When Ba2ZrPbO6 [#225] is calculated with LDA, the bulk modulus is 155 GPa.
When Mo2PdIr5 [#38] is calculated with PET-OMAD-S (machine-learned potential), the transverse wave speed c_T in a polycrystalline solid is 2.901 km/s and the Debye temperature from elastic wave velocities is 398.0 K.
We ran PBEsol on ordered CdS0.25Se0.5Te0.25 [#65] and found that its G_VRH is 28.58 GPa, its aggregate Young's modulus Y (VRH) is 75.32 GPa, its isotropic Poisson ratio (VRH) is 0.318, its aggregate compressional wave velocity V_P is 3.911 km/s, its transverse wave speed c_T in a polycrystalline solid is 2.021 km/s and its Debye temperature from elastic wave velocities is 237.7 K.
We ran HSE06 on HfAuCuAl [F-43m] and found that its bulk modulus is 146 GPa.
When half-Heusler ZrPtPb (on the lattice of ZrPtSn) is calculated with r2SCAN, the theoretical band gap is 1.00 eV.
We ran PET-OMat-S+D3(BJ) (machine-learned potential) on ordered Cd0.75Hg0.25Se0.5S0.25Te0.25 [#8] and found that its volume per atom is 29.4 Å³/atom.
When BeMg2Zn2Te5 [#160] (-2.4% uniaxial strain along [1-100]) is calculated with PBEsol, the cell length c is 53.93 Å, the D_calc is 4.825 g/cc, the mean nearest-neighbour (NN) spacing is 2.600 Å, the min. Te–1NN distance is 2.423 Å, the maximum first-shell bond length around tellurium is 2.782 Å and the average Poisson strain is 0.707 %.
When Ag2GaBS4 [#82] is calculated with vdW-DF-cx, the electron effective mass is 0.20 m₀.
We ran PBEsol on MoRu3Al2 [#65] and found that its volume per atom is 13.7 Å³/atom.
When BaSrZnAg [#216] is calculated with MS2, the volume per atom is 31.4 Å³/atom.
When Ti3VC2Si2 [#156] is calculated with r2SCAN, the ΔH_f is -0.82 eV per atom.
When HfPd3 [#221] is calculated with HISS, the theoretical band gap is 0.00 eV.
When YRu2B2 [I4/mmm] is calculated with r2SCAN, the ΔH_f is -0.57 eV per atom.
When Mg6TiO8 [#225] (+1.5% uniaxial strain along [001]) is calculated with r2SCAN, the energy difference ΔE with respect to the unstrained lattice is 1.422 meV atom⁻¹ and the uniaxial stress (tension positive) is 2.986 GPa.
When ScTaN2O [#46] is calculated with r2SCAN, the wavenumber of the lowest-lying optical phonon at the Brillouin zone centre (negative if imaginary) is -40.10 1/cm, the orientationally averaged electronic relative permittivity ε_r,∞ is 9.259 and the directionally averaged long-wavelength refractive index is 3.043.
When Rb2SrCd2S4 [#12] (+1% biaxial strain in the (001) plane) is calculated with TM, the theoretical minimum direct band gap is 1.762 eV.
We ran r2SCAN on ordered Ta2.5Nb1.5Au [#38] and found that its theoretical band gap is 0.00 eV.
We ran r2SCAN on BeCd4S5 [I-4] (at 1 GPa) and found that its theoretical minimum direct band gap is 2.080 eV.
When ilmenite-type zinc metastannate [#148] (+2.4% uniaxial strain along [0001]) is calculated with r2SCAN+rVV10, the energy difference ΔE with respect to the unstrained lattice is 3.702 meV atom⁻¹ and the uniaxial stress (tension positive) is 4.399 GPa.
When NbTi2Mo [#225] is calculated with RPA@r2SCAN, the ΔH_f is 0.08 eV per atom.
We ran SevenNet-0 (machine-learned potential) on TiWPtAl3 [#38] and found that its ΔH_f is -0.63 eV per atom.
We ran HSE06 on VIr2Zn [P4/mmm] (-2% biaxial strain in the (001) plane) and found that its volume per atom is 13.5 Å³/atom.
When TaNiSi [#216] is calculated with AM05 (remark: without LO-TO splitting), the maximum zone-center phonon frequency (no LO-TO splitting) is 320 1/cm.
When bismuth dioxide [#15] (+1% uniaxial strain along [001]) is calculated with r2SCAN, the maximum first-shell bond length around oxygen is 2.321 Å and the average Poisson strain is -0.141 %.
When Be2Zn3S4Se [#119] is calculated with r2SCAN+D4, the wavenumber of the lowest-lying optical phonon at the Brillouin zone centre (negative if imaginary) is 73.88 1/cm, the orientationally averaged electronic relative permittivity ε_r,∞ is 5.380, the directionally averaged long-wavelength refractive index is 2.320 and the birefringence Δn (n_e − n_o) is 0.017.
We ran r2SCAN+SOC on TaMoPd2 [#65] and found that its mean density of states in a window of roughly ±0.2 eV centred on E_F is 0.653 states/eV per atom and its avg. Fermi velocity v_F is 4.222 10⁵ m/s.
We ran r2SCAN+D3(BJ) on RbSnInBr4Cl2 [#5] (-2.4% biaxial strain in the (001) plane) and found that its wavenumber of the lowest-lying optical phonon at the Brillouin zone centre (negative if imaginary) is -27.88 1/cm, its orientationally averaged electronic relative permittivity ε_r,∞ is 3.241 and its directionally averaged long-wavelength refractive index is 1.800.
We ran PBEsol on B5N4As [#44] and found that its wavenumber of the lowest-lying optical phonon at the Brillouin zone centre (negative if imaginary) is 217.7 1/cm.
We ran PBEsol on TiGeSi [#123] and found that its volume per atom is 14.8 Å³/atom.
We ran PBEsol on Ca3As2P [#189] and found that its volume per atom is 24.7 Å³/atom.
When Ti2V2Ru [R-3m] is calculated with PBEsol, the volume per atom is 14.0 Å³/atom.
We ran SevenNet-0 (machine-learned potential) on Ca2Rh3Ni2B4 [#69] and found that its wavenumber of the lowest-lying optical phonon at the Brillouin zone centre (negative if imaginary) is 75.62 1/cm.